DFT results

crystal  symmetry  system  method  remark  result
C2F6  C2/m  interstitial H  r2SCAN+rVV10, against HSE06's band edges  -  defect's deepest level, from the nearer band edge 4.93 eV; defect's donor level, below the conduction-band bottom 7.45 eV; defect's acceptor level, above the valence-band top 6.23 eV; formation energy of interstitial H⁺ at the valence-band top -1.28 eV
Cd4Te3Se  Pmm2  As on Te's site  r2SCAN+rVV10, against HSE06's band edges  -  defect's deepest level, from the nearer band edge 0.40 eV; As's acceptor level above the valence-band top 0.40 eV
InSiAs  Imm2  Hᵢ defect  r2SCAN+rVV10, against HSE06's band edges  -  defect's deepest level, from the nearer band edge 0.53 eV; defect's donor level, below the conduction-band bottom 0.53 eV; defect's acceptor level, above the valence-band top 0.64 eV; formation energy of interstitial H⁺ at the valence-band top 1.00 eV
Zn₂Ti₃O₈  P6₃mc  Beᵢ defect  r2SCAN, against HSE06's band edges  -  defect's deepest level, from the nearer band edge 0.68 eV
brookite (TiO₂)  -  Cuᵢ defect  r2SCAN, against HSE06's band edges  -  defect's deepest level, from the nearer band edge 1.43 eV
CdIn₄Sb₄Se  R3m  Hᵢ defect  r2SCAN+rVV10, against HSE06's band edges  -  defect's deepest level, from the nearer band edge 0.02 eV; defect's donor level, below the conduction-band bottom 0.02 eV; defect's acceptor level, above the valence-band top 0.30 eV; formation energy of interstitial H⁺ at the valence-band top 1.37 eV
GeAs₂Se₄  R3̄m  Sb_Se defect  r2SCAN+rVV10, against HSE06's band edges  -  defect's deepest level, from the nearer band edge 0.16 eV; defect's donor level, below the conduction-band bottom 0.67 eV; Sb's acceptor level above the valence-band top 0.16 eV
YAg₃P₂S₈  C2/c  Pd_Ag defect  r2SCAN+rVV10, against HSE06's band edges  -  defect's deepest level, from the nearer band edge 1.40 eV; defect's donor level, below the conduction-band bottom 2.32 eV; dopant acceptor level above the valence-band top 1.57 eV
ordered In₀.₅Al₀.₅N  Pmc2₁  Cuᵢ defect  r2SCAN, against HSE06's band edges  -  defect's deepest level, from the nearer band edge 0.32 eV
HgGa₄P₄Se  R3m  Zn_Ga defect  a hydrogen-like model (on r2SCAN's band mass)  a hydrogen-like estimate  defect's deepest level, from the nearer band edge 0.05 eV; defect's acceptor level, above the valence-band top 0.05 eV
In₄Te₃  Pnnm  Hᵢ defect  a hydrogen-like model (on r2SCAN+rVV10's band mass)  a hydrogen-like estimate  defect's deepest level, from the nearer band edge 0.00 eV; defect's donor level, below the conduction-band bottom 0.00 eV
BeGeAsP  Cc  Si_P defect  a hydrogen-like model (on r2SCAN's band mass)  a hydrogen-like estimate  defect's deepest level, from the nearer band edge 0.04 eV; dopant acceptor level above the valence-band top 0.04 eV
ordered CdSe₀.₈S₀.₂  P3m1  As_Se defect  r2SCAN+rVV10, against HSE06's band edges  -  defect's deepest level, from the nearer band edge 0.77 eV; defect's acceptor level, above the valence-band top 0.80 eV; defect's classical barrier to capture 0.23 eV; peak energy of the acceptor's emission 0.50 eV
ordered BeGe₀.₅Si₀.₅N₂  I4̄  Li_Be defect  r2SCAN, against HSE06's band edges  -  defect's deepest level, from the nearer band edge 1.02 eV; dopant acceptor level above the valence-band top 1.02 eV
ordered Sn₀.₁₂₅Ge₀.₈₇₅Te  R3m  Nᵢ defect  r2SCAN+rVV10, against HSE06's band edges  -  defect's deepest level, from the nearer band edge 0.24 eV
Tl2Mg3Cl8  C2/m  S on Cl's site  r2SCAN+rVV10, against HSE06's band edges  -  defect's deepest level, from the nearer band edge 1.85 eV; defect's donor level, below the conduction-band bottom 4.06 eV; defect's acceptor level, above the valence-band top 1.85 eV; defect's classical barrier to capture 1.70 eV; peak energy of the acceptor's emission 2.42 eV